LaPt$_4$Zn in No. 65; LDA; formation energy -0.81 eV atom⁻¹
MgCN2 in R-3m; PBEsol; hole conductivity effective mass (directional harmonic mean) 1.171 m₀
ScGaAl$_2$N$_4$ in No. 65; PET-OMat-S (machine-learned potential); formation energy -1.04 eV atom⁻¹
Ga$_2$Al$_4$N$_5$As in No. 8; PET-OMat-S (machine-learned potential); mean atomic volume 12.6 A^3/atom